Computed values

* wurtzite gallium nitride, Fe interstitial, charge +3, spin 5/2, about C3v symmetry, nucleus: Ga with 4 N at 1.93 to 2.02 Å, 4.21 Å from the atom with the most spin, mean of 3 alike: DD-PBE0 on HSE06 geometries (remark: the isotropic part lacks core polarization) isotropic hyperfine parameter a(⁶⁹Ga) 1.05 MHz, axial hyperfine coupling constant b of ⁶⁹Ga (with A∥ = a + 2b) 0.78 MHz